Relaxed structures from a DFT study of these cases:
- C on N's site with added H near the interface of pseudomorphic Al0.25Ga0.75N on GaN(0001)
- C on N's site near the interface of pseudomorphic Al0.25Ga0.75N on GaN(0001)

They can include metastable forms and reference structures, such as a clean host or a free molecule. Learned potentials proposed many of the starting structures, and made any amorphous part.

A periodic cell (Al20CGa140HN159, charge +2), relaxed in HSE06:
321
Lattice="12.7344 0 0 0 11.0283 0 0 0 25.7721" pbc="T T T"
N 3.183 1.839 0.667
N 6.365 1.838 0.708
N 9.544 1.833 0.66
N 12.731 1.838 0.716
N 1.589 4.594 0.718
N 4.776 4.595 0.711
N 7.953 4.594 0.707
N 11.142 4.591 0.715
N 0.001 7.351 0.668
N 3.184 7.356 0.712
N 6.367 7.353 0.665
N 9.55 7.351 0.709
N 1.592 10.107 0.71
N 4.773 10.109 0.71
N 7.959 10.106 0.709
N 11.139 10.101 0.709
Ga 1.598 0.919 1.316
Ga 4.77 0.922 1.321
Ga 7.958 0.918 1.32
Ga 11.128 0.914 1.31
Ga -0.001 3.674 1.329
Ga 3.187 3.67 1.321
Ga 6.365 3.673 1.329
Ga 9.542 3.664 1.309
Ga 1.59 6.44 1.321
Ga 4.782 6.437 1.32
Ga 7.953 6.435 1.319
Ga 11.147 6.437 1.316
Ga 0 9.184 1.32
Ga 3.185 9.194 1.333
Ga 6.366 9.184 1.321
Ga 9.546 9.185 1.332
N 1.594 0.919 3.287
N 4.769 0.925 3.288
N 7.953 0.914 3.288
N 11.123 0.906 3.276
N 3.184 3.679 3.294
N 6.364 3.673 3.289
N 9.537 3.663 3.276
N 12.73 3.672 3.309
N 1.597 6.437 3.294
N 4.782 6.439 3.286
N 7.957 6.432 3.286
N 11.147 6.433 3.288
N 0.002 9.185 3.29
N 3.184 9.2 3.294
N 6.365 9.189 3.287
N 9.544 9.181 3.294
Ga 3.182 1.841 3.915
Ga 6.363 1.837 3.913
Ga 9.539 1.829 3.91
Ga 12.719 1.814 3.87
Ga 1.59 4.597 3.88
Ga 4.784 4.603 3.906
Ga 7.95 4.595 3.9
Ga 11.119 4.591 3.872
Ga 9.549 7.345 3.913
Ga 0.003 7.351 3.914
Ga 3.197 7.365 3.907
Ga 6.371 7.357 3.917
Ga 1.591 10.11 3.914
Ga 4.779 10.116 3.912
Ga 7.955 10.105 3.914
Ga 11.136 10.095 3.902
N 12.691 1.752 5.833
N 11.064 4.592 5.837
N 3.179 1.85 5.885
N 6.367 1.843 5.881
N 9.542 1.828 5.885
N 4.827 4.618 5.87
N 7.942 4.604 5.868
N 1.8 4.723 5.855
N 0.011 7.345 5.885
N 9.561 7.33 5.883
N 3.235 7.41 5.872
N 6.385 7.364 5.881
N 1.591 10.119 5.886
N 4.791 10.131 5.877
N 7.964 10.102 5.881
N 11.13 10.064 5.87
Ga 11.088 0.834 6.512
Ga 1.59 0.928 6.512
Ga 4.781 0.925 6.515
Ga 7.943 0.905 6.514
Ga 3.305 3.669 6.522
Ga 6.38 3.675 6.515
Ga 9.469 3.666 6.51
Ga 7.96 6.434 6.513
Ga 11.155 6.423 6.511
Ga 4.8 6.452 6.514
Ga 1.656 6.558 6.523
Ga 0.001 9.19 6.513
Ga 3.206 9.233 6.514
Ga 6.37 9.196 6.514
Ga 9.538 9.162 6.512
Ga 12.324 3.425 6.571
H 1.18 4.383 6.584
C 0.035 3.679 8.422
N 1.57 0.95 8.472
N 4.764 0.93 8.473
N 7.944 0.908 8.473
N 11.114 0.885 8.472
N 3.213 3.688 8.47
N 6.367 3.674 8.476
N 9.53 3.663 8.471
N 4.785 6.447 8.473
N 7.962 6.424 8.474
N 11.162 6.401 8.472
N 1.623 6.473 8.471
N 3.185 9.222 8.475
N 6.363 9.194 8.473
N 9.547 9.165 8.475
N 12.73 9.188 8.473
Ga 6.357 1.837 9.124
Ga 9.524 1.817 9.125
Ga 3.179 1.854 9.124
Ga 1.619 4.629 9.123
Ga 4.788 4.617 9.132
Ga 7.936 4.599 9.136
Ga 0.013 7.349 9.125
Ga 9.536 7.339 9.13
Ga 3.206 7.38 9.13
Ga 6.37 7.362 9.121
Ga 1.58 10.106 9.126
Ga 4.78 10.125 9.125
Ga 7.949 10.102 9.123
Ga 11.128 10.077 9.133
Ga 12.678 1.784 9.174
Ga 11.069 4.59 9.18
N 3.178 1.844 11.067
N 6.364 1.837 11.072
N 9.544 1.832 11.068
N 12.72 1.821 11.095
N 1.603 4.607 11.074
N 4.777 4.604 11.075
N 7.961 4.594 11.076
N 11.125 4.593 11.094
N 9.554 7.341 11.071
N 0.002 7.351 11.066
N 3.19 7.36 11.074
N 6.373 7.353 11.066
N 1.586 10.115 11.069
N 4.779 10.116 11.072
N 7.957 10.106 11.071
N 11.141 10.104 11.076
Ga 1.602 0.92 11.734
Ga 4.772 0.923 11.725
Ga 7.952 0.914 11.726
Ga 11.123 0.91 11.743
Ga 0.014 3.679 11.715
Ga 3.19 3.679 11.728
Ga 6.365 3.672 11.718
Ga 9.537 3.658 11.744
Ga 1.6 6.442 11.73
Ga 4.784 6.44 11.728
Ga 7.957 6.432 11.73
Ga 11.152 6.444 11.737
Ga 0.001 9.189 11.729
Ga 3.19 9.198 11.715
Ga 6.367 9.189 11.725
Ga 9.546 9.187 11.717
N 0.001 3.677 13.648
N 1.621 0.938 13.677
N 4.743 0.938 13.674
N 7.986 0.934 13.675
N 11.107 0.933 13.684
N 3.184 3.643 13.675
N 9.548 3.637 13.683
N 6.366 3.676 13.653
N 7.929 6.449 13.676
N 11.174 6.45 13.678
N 1.563 6.453 13.676
N 4.806 6.452 13.675
N -0.001 9.156 13.675
N 3.182 9.194 13.65
N 6.366 9.156 13.674
N 9.549 9.187 13.652
Al 3.184 1.84 14.29
Ga 6.364 1.839 14.305
Al 9.545 1.833 14.297
Ga 12.731 1.839 14.305
Ga 1.591 4.596 14.305
Ga 4.777 4.596 14.305
Ga 7.953 4.594 14.309
Ga 11.143 4.592 14.306
Al 0.002 7.353 14.292
Ga 3.185 7.357 14.304
Al 6.367 7.354 14.289
Ga 9.549 7.353 14.307
Ga 1.593 10.108 14.306
Ga 4.773 10.11 14.303
Ga 7.958 10.107 14.304
Ga 11.139 10.103 14.308
N 3.182 1.839 16.176
N 9.549 1.837 16.181
N 12.733 1.873 16.25
N 1.56 4.578 16.25
N 0 7.352 16.177
N 3.183 7.388 16.25
N 6.367 7.352 16.175
N 4.744 10.092 16.249
N 6.366 1.872 16.251
N 4.805 4.578 16.25
N 7.928 4.577 16.253
N 11.172 4.577 16.25
N 9.551 7.386 16.252
N 1.621 10.092 16.251
N 7.989 10.091 16.25
N 11.111 10.09 16.252
Ga 1.598 0.924 16.861
Ga 4.766 0.923 16.861
Ga 7.964 0.922 16.863
Ga 11.134 0.922 16.863
Al 0 3.676 16.857
Ga 3.183 3.668 16.861
Al 6.365 3.675 16.857
Ga 9.55 3.667 16.863
Ga 1.585 6.438 16.861
Ga 4.783 6.438 16.861
Ga 7.95 6.437 16.863
Ga 11.15 6.437 16.862
Ga 0 9.181 16.863
Al 3.183 9.191 16.856
Ga 6.366 9.181 16.86
Al 9.549 9.189 16.858
N -0.001 3.675 18.744
N 6.365 3.676 18.744
N 3.182 9.19 18.743
N 9.55 9.189 18.744
N 1.623 0.938 18.812
N 4.741 0.937 18.812
N 7.99 0.937 18.813
N 11.109 0.937 18.813
N 3.182 3.639 18.812
N 9.55 3.638 18.813
N 1.559 6.451 18.812
N 4.806 6.452 18.811
N 7.926 6.451 18.812
N 11.174 6.451 18.812
N -0.001 9.152 18.813
N 6.365 9.152 18.811
Ga -0.001 1.845 19.418
Al 3.182 1.838 19.416
Ga 6.365 1.845 19.417
Al 9.55 1.837 19.416
Ga 1.584 4.591 19.418
Ga 4.781 4.591 19.417
Ga 7.951 4.59 19.417
Ga 11.149 4.59 19.418
Al 0 7.351 19.416
Ga 3.183 7.36 19.417
Al 6.366 7.352 19.415
Ga 9.55 7.359 19.417
Ga 1.598 10.105 19.418
Ga 4.767 10.105 19.417
Ga 7.964 10.104 19.417
Ga 11.134 10.104 19.418
N 3.182 1.838 21.304
N 9.55 1.837 21.304
N -0.001 7.351 21.305
N 6.366 7.351 21.303
N -0.001 1.875 21.375
N 6.365 1.874 21.373
N 1.558 4.576 21.374
N 4.806 4.576 21.373
N 7.925 4.575 21.373
N 11.174 4.575 21.375
N 3.182 7.389 21.373
N 9.55 7.388 21.373
N 1.623 10.09 21.374
N 4.742 10.09 21.373
N 7.99 10.089 21.372
N 11.109 10.089 21.374
Ga 1.598 0.923 21.972
Ga 4.766 0.922 21.971
Ga 7.964 0.922 21.97
Ga 11.134 0.922 21.972
Al -0.001 3.675 21.975
Ga 3.182 3.667 21.972
Al 6.365 3.675 21.972
Ga 9.549 3.667 21.971
Ga 1.584 6.436 21.973
Ga 4.782 6.437 21.971
Ga 7.95 6.437 21.97
Ga 11.149 6.436 21.972
Ga -0.001 9.181 21.971
Al 3.183 9.19 21.973
Ga 6.366 9.181 21.971
Al 9.549 9.189 21.973
N 1.624 0.938 23.933
N 4.739 0.938 23.93
N 7.99 0.937 23.928
N 11.107 0.936 23.932
N 3.181 3.637 23.933
N 9.549 3.636 23.931
N -0.001 3.675 23.872
N 6.364 3.675 23.868
N 1.557 6.452 23.933
N 4.808 6.453 23.931
N 7.923 6.452 23.93
N 11.176 6.451 23.933
N -0.001 9.149 23.931
N 3.182 9.19 23.869
N 6.365 9.15 23.93
N 9.549 9.188 23.868
Al 3.183 1.838 24.533
Ga 6.365 1.841 24.521
Al 9.547 1.835 24.529
Ga 12.732 1.841 24.523
Ga 1.587 4.592 24.525
Ga 4.778 4.593 24.522
Ga 7.952 4.592 24.519
Ga 11.144 4.591 24.523
Al 0 7.351 24.533
Ga 3.183 7.357 24.523
Al 6.366 7.352 24.532
Ga 9.549 7.355 24.521
Ga 1.594 10.106 24.521
Ga 4.77 10.107 24.522
Ga 7.961 10.105 24.521
Ga 11.137 10.103 24.521
